Calculated properties

Within harmonic transition-state theory on rev-vdW-DF2, the H-abstraction step of adsorbed Mo((CH₃)₃CN)2(N(CH₃)₂)2 on Mo(321) at an B areal density of 16.2 nm⁻², yielding Mo((CH₃)₃CN)2(CH₃NCH₂)(N(CH₃)₂)* and H* (1.67 nm² cell) (remark: this method missed its lab check on clean surfaces' barriers; an adsorbed state may be short-lived; the barrier may be far too high, as the path may not begin at the reactant's lowest pose; only an estimate, as no saddle converged; may be too fast, as any rise to the separated fragments isn't counted) is found to have a log10 of the forward rate constant in s⁻¹ (200 °C) of -1.4, a log10 of the forward rate constant in s⁻¹ (300 °C) of 1.2 and a log10 of the forward rate constant in s⁻¹ (400 °C) of 3.0.
Within HSE06, Al-site Zn near the a-Al₂O₃/a-InGaZn₄O₇ interface (0.9 Å into the amorphous Al2O3 from interface 2, at a site bonded to 5 O) (remark: one site in one model; the glass itself may hold the carrier; not converged with the cell's size; this method missed its lab check) is found to have a transition level above valence band of amorphous InGaZn4O7 (0/-1) of 0.98 eV, a transition level below conduction band of amorphous InGaZn4O7 (0/-1) of 1.49 eV, a transition level above valence band of amorphous Al2O3 (0/-1) of 1.03 eV and a transition level below conduction band of amorphous Al2O3 (0/-1) of 4.41 eV.
Within r2SCAN+rVV10, a lone nitrogen adatom on monolayer MoTe₂ (remark: the saddle lies beneath the surface) is found to have a distance to the nearest Mo atom (at the easiest hop's saddle) of 1.74 Å, a height above the clean surface's outermost atom (at the easiest hop's saddle) of -1.80 Å, a Bader charge (at the easiest hop's saddle) of -1.10 e and a magnitude of its Hirshfeld spin moment (at the easiest hop's saddle) of 0.06 μB.
An In atom (neighbours O at 2.10, 2.21, 2.23, 2.35 and 2.40 Å; H at 1.81 Å; nearest metal Zn at 2.95 Å; 1.81 Å from the defect) at an O vacancy with one H 2.2 Å away (charge -1; as H on metal; the missing O was bonded to 2 In and 1 Zn; the metals nearest to the vacant site are In at 1.6 Å, Zn at 1.7 Å, In at 2.4 Å, Ga at 3.3 Å and In at 3.5 Å) in amorphous In-Ga-Zn oxide (In:Ga:Zn = 3:1:1) was studied in LAK ΔSCF on r2SCAN geometries (remark: not checked against measurements; a learned potential made the glass; it may ionize in a larger cell; metals trap two of the electrons, and in HSE06 such forms are almost never as stable as charge +1; without the cell's charged background, about 0.2 eV higher per unit of positive charge), where its core-level In 3d binding-energy shift (relative to its element's mean in the defect-free film) equals -0.16 eV.
Within LAK with a full core hole on r2SCAN geometries, an O atom (neighbours Ga at 1.83 Å (which has 4 O), Ga at 1.84 Å (4 O), In at 2.27 Å (6 O)) in amorphous 2:2:1 indium-gallium-zinc oxide (defect-free, quenched sample 8, 1 eV broadening, energy scale calibrated to ZnO's measured peak) (remark: such values missed their lab check; a learned potential made the glass) is found to have an onset of the O K-edge absorption (where the cross-section reaches 0.25 Mb) of 532.01 eV, a centroid of the O K-edge absorption (over 528 to 548 eV) of 538.78 eV, a peak energy of the O K-edge absorption (1st of 4 peaks) of 534.1 eV, a peak energy of the O K-edge absorption (2nd of 4 peaks) of 536.1 eV, a peak energy of the O K-edge absorption (3rd of 4 peaks) of 538.5 eV and a peak energy of the O K-edge absorption (4th of 4 peaks) of 544.1 eV.
Within rev-vdW-DF2 on r2SCAN+rVV10 geometries, the reaction Si-O + HBr → Si-Br + H-O of one molecule with one Si-O bond in La₂Si₂O₇ in the amorphous state (at one 1.66 Å bond picked for a low transition state, with the attacked Si bonded to 4 O, and the leaving O to 2 Si at an angle of 123° to the bond) (remark: barely checked against measurements; a learned potential made the glass; other bonds change too; probably about 0.2 eV too low, to judge by coupled cluster on molecules; the search is unsure in glasses with a metal; the highest of 2 saddles; the molecule is no longer intact at the start) is found to have an activation barrier (from the molecule's lowest state beside the bond) of 0.35 eV.
Within r2SCAN on HSE06 geometries, Ga on Si's site next to S on Si's site in diamond cubic Si (space group Fd-3m) (charge 0, spin 1/2, about C3v symmetry, nucleus: Si with 3 Si at 2.35 Å and 1 S at 2.39 Å, with the most spin, mean of 3 alike) (remark: probably depends on the cell's size) is found to have a net spin on the atom (in its Voronoi cell) of 0.111 electrons.
Sn randomly substituted for Si in NiSi (space group Pnma) (6.2 per 100 lattice sites, or 12% of the Si sites) was studied in PBEsol, where its typical distance from Sn to the nearest Sn equals 3.21 Å, its typical distance from Sn to the nearest Si equals 2.83 Å, its typical distance from Sn to the nearest Ni equals 2.45 Å, its typical distance from Si to the nearest Si equals 2.67 Å, its typical distance from Si to the nearest Ni equals 2.28 Å and its typical distance from Ni to the nearest Ni equals 2.59 Å.
The reaction Hf* + 4 F* + 2 Ga(NMe2)3(g) → HfF2(NMe2)2(g) + 2 GaF(NMe2)2(g) at the added Hf atom (originally bonded to 6 F) on HfF4(100) with one added HfF4 unit (1.52 nm² cell) was studied in r2SCAN+rVV10 (remark: this method missed its lab check on which materials etch), where its overall reaction energy per atom removed equals 2.90 eV.
An O vacancy holding one H (charge 0; as H on metal; the missing O was bonded to 4 Zn; nearest metals Zn at 1.8 Å, Zn at 1.9 Å, Zn at 2.1 Å, Zn at 2.4 Å and Zn at 3.6 Å) in amorphous Ga-Zn oxide (Ga:Zn = 1:5) was studied in HSE06 on r2SCAN geometries (remark: not checked against measurements; a learned potential made the glass; this form is never the stable one in HSE06), where its standard deviation of the whole ESR pattern from In, Ga and H hyperfine splittings equals 1.5 mT, its standard deviation of the whole ESR pattern from In, Ga and H hyperfine splittings (without the nucleus that adds most) equals 1.0 mT and its participation ratio of the spin (as a share of a cell of about 150 atoms) equals 0.050.
Within LAK on r2SCAN geometries, a Ga atom (neighbours O at 1.87, 1.91, 1.93, 1.93 and 2.07 Å; nearest metal Ga at 2.99 Å; 5.38 Å from the defect) at an O vacancy holding one H (charge 0; as H on metal; the missing O was bonded to 2 Ga and 1 Zn; nearest metals Zn at 1.7 Å, Ga at 1.8 Å, Ga at 2.2 Å, Zn at 3.8 Å and Zn at 3.8 Å) in amorphous Ga-Zn-O with Ga:Zn = 2:1 (remark: not checked against measurements; a learned potential made the glass; the structure isn't a minimum in HSE06; it may ionize in a larger cell; the isotropic part lacks core polarization; this form is never the stable one in HSE06) is found to have an isotropic ⁶⁹Ga hyperfine coupling of 121 MHz, a principal ⁶⁹Ga hyperfine value (smallest in size) of 119 MHz, a principal ⁶⁹Ga hyperfine value (middle in size) of 119 MHz and a principal ⁶⁹Ga hyperfine value (largest in size) of 126 MHz.
Within PBEsol, RhSi (space group P213) (B20 structure, in shear on (001) along [010], other stresses relaxed) is found to have a true shear stress (at 15.8% shear strain) of 11.1 GPa, a true shear stress (at 16.6% shear strain) of 11.0 GPa and a true shear stress (at 17.5% shear strain) of 10.5 GPa.
The removal of one surface atom as GeCl(g) on Ge(100)-(2×1) + 1 Cl per dimer atom + 1.6 O/nm² (1.28 nm² cell) was studied in rev-vdW-DF2//r2SCAN+rVV10 (remark: not checked against measurements; a rebuilt layer, which a real surface needn't reach; an upper bound), where its removal energy (at the easiest site found, with any ligands taken from the surface) equals 3.73 eV.
tetragonal (P42/nmc) ZrO2 with Mg on 3.12% of the cation sites, compensating vacancies on 1.56% of the O sites and uncompensated vacancies on 3.12% of the O sites (stress-free, one quasi-random Zr31MgO61 cell) was studied in r2SCAN+rVV10, where its mean Bader charge of Mg equals 1.77 e, its mean Bader charge of Zr equals 2.62 e and its mean Bader charge of O equals -1.36 e.
Interstitial H (charge -1; 5.2 Å into the amorphous HfO2 from the interface; nearest its centre are H at 0.0 Å, Hf at 2.0 Å and Hf at 2.1 Å) in a stack of bilayer of a-HfO₂ on top of a-SiO₂ was studied in PBEsol on HSE06 geometries (remark: atoms' shifts narrowly missed their lab check; one small model of the interface; includes a wider rearrangement of the stack), where its initial-state Hf 4f binding-energy shift caused by the defect (one atom 2.0 Å from the defect's centre) equals -0.12 eV, its initial-state Hf 4f binding-energy shift caused by the defect (one atom 2.1 Å from the defect's centre) equals -0.29 eV, its initial-state Hf 4f binding-energy shift caused by the defect (one atom 2.2 Å from the defect's centre) equals -0.08 eV, its initial-state O 1s binding-energy shift caused by the defect (one atom 2.2 Å from the defect's centre) equals -0.17 eV, its initial-state O 1s binding-energy shift caused by the defect (one atom 2.3 Å from the defect's centre, the lower in value of 2 sorts there) equals -0.47 eV and its initial-state O 1s binding-energy shift caused by the defect (one atom 2.3 Å from the defect's centre, the higher in value of 2 sorts there) equals -0.26 eV.
Within RPBE, a Si dangling bond (backed by one Ge, one O and one Si) near the interface of HfO2/SiO2 on Si0.5Ge0.5(001) strained to Si (0.7 Å into the Si0.5Ge0.5 from interface 1, the upper (001) face of Si0.5Ge0.5 against SiO2, total charge 0, reaction: among the atoms of Si• + H2S, a step that breaks Ge-Si, Hf-S and S-H and forms Si-H and Si-S) (remark: one path at one site in one model; a more direct path may be much lower; not checked against measurements) is found to have a forward barrier of 2.07 eV and a reverse barrier of 2.13 eV.
Within HSE06, Ti_Hf–Hᵢ in HfZrO₄ (space group Pc) (polar orthorhombic phase, Hf and Zr in alternate (001) planes, charge -2, spin 1/2, about C1 symmetry, nucleus: O with 2 Zr at 2.10 to 2.22 Å, 1 Ti at 2.14 Å and 1 Hf at 2.25 Å, 2.14 Å from the atom with the most spin) is found to have an isotropic ¹⁷O hyperfine coupling a of 2.56 MHz, an axial ¹⁷O hyperfine coupling b (A∥ = a + 2b) of -1.19 MHz, a quadrupole coupling eQVzz/h of ¹⁷O of -1.63 MHz, a field-gradient asymmetry η of 0.11, a net spin on the atom (in its Voronoi cell) of 0.006 electrons and a net p spin on the atom (in its PAW sphere) of -0.004 electrons.
Within r2SCAN ΔSCF on r2SCAN+rVV10 geometries, an O atom (in CO; bonded to C; one of 2 alike) of the adsorbed product of the step W(CO)5* → W(CO)4* + CO* (earlier: W(CO)6 dissociates at its bond to CO) on bare Pt(111) slab (coverage 0.94 per nm²) (remark: its lab check passed, but had no case like this; the program warned about the relaxation's electronic state; the product may have lower forms) is found to have a core-level O 1s binding energy (from the Fermi level, calibrated to one measured line) of 530.35 eV.
Mg_Hf–Nb_Hf in monoclinic HfO₂ (space group P2₁/c) (in its lowest form at each charge) was studied in HSE06 (remark: the supercell may bias an open shell's anisotropy; not checked against measurements), where its change in formation energy at a hydrostatic volume change of -1.5% (charge -2, Fermi level at the valence band top) equals 22 meV, its change in formation energy at a hydrostatic volume change of +1.5% (charge -2, Fermi level at the valence band top) equals 10 meV, its change in formation energy at -2% biaxial strain in the (001) plane (charge -2, Fermi level at the valence band top) equals 71 meV, its change in formation energy at +2% biaxial strain in the (001) plane (charge -2, Fermi level at the valence band top) equals -51 meV, its change in formation energy at -1% strain under uniaxial stress along [100] (charge -2, Fermi level at the valence band top) equals 74 meV and its change in formation energy at +1% strain under uniaxial stress along [100] (charge -2, Fermi level at the valence band top) equals -72 meV.
Within r2SCAN ΔSCF, Pt_Ti in antiferrodistortive SrTiO₃ (charge 0, atom: Sr with 12 O at 2.65 to 2.88 Å and 1 Pt at 3.38 Å, 3.4 Å from the defect) (remark: such values missed their lab check, which had only other elements) is found to have a core-level Sr 3d binding-energy shift (relative to the perfect crystal) of 0.08 eV, an initial-state part of the Sr 3d shift (relative to the perfect crystal) of 0.08 eV and a final-state (screening) part of the Sr 3d shift (relative to the perfect crystal) of 0.00 eV.
Sb on Ta's site in amorphous Ru37Ta37N26 (mean over sites) was studied in PBEsol on r2SCAN geometries (remark: not checked against measurements; a learned potential made the glass; only 2 sites gave a value), where its substitution energy (against bulk Sb and bulk Ta) equals 2.50 eV.
the loss of one F atom from adsorbed RuF₅ to the Ru(0001) surface, leaving RuF₄* and F*, at a C₂H₅ precoverage of 4.9 per nm² (1.02 nm² cell) was studied in optB88-vdW//rev-vdW-DF2 (remark: the same calculation in rev-vdW-DF2 missed its lab check on clean surfaces' barriers; the layer has a lower arrangement that the search missed; the search may have missed a lower arrangement of the layer; any barrier to entering the layer is left out; further bonds break past the saddle), where its energy of the transition state relative to the gas-phase reactant equals -4.39 eV.
F_O–Hf_Al in sapphire (Al₂O₃) (charge +1, spin 1/2, about C1 symmetry, nucleus: O with 3 Al at 1.81 to 1.96 Å and 1 Hf at 2.12 Å, 2.12 Å from the atom with the most spin) was studied in PBEsol on HSE06 geometries, where its isotropic ¹⁷O hyperfine coupling a equals -27.1 MHz, its axial ¹⁷O hyperfine coupling b (A∥ = a + 2b) equals -7.93 MHz, its quadrupole coupling eQVzz/h of ¹⁷O equals 2.21 MHz and its net spin on the atom (in its Voronoi cell) equals 0.074 electrons.
Within rev-vdW-DF2, the band of the rock of CH2 bonded to C and Si (mixed with the rock of CH3 bonded to C; rock of CH2 bonded to two C; one mode per cell) at the reacting site before the step O-H* + O-Si(nPr)Cl2* → (O)2Si(nPr)Cl* + HCl (earlier: Si(nPr)Cl3 binds at O-H and loses Cl as HCl) on OH-terminated amorphous SiO₂ (4.1 OH nm⁻²) (1.5 nm² cell) (remark: such values missed their lab check in r2SCAN+rVV10; one small patch, and a learned potential made the glass) is found to have a harmonic wavenumber of 789 cm-1.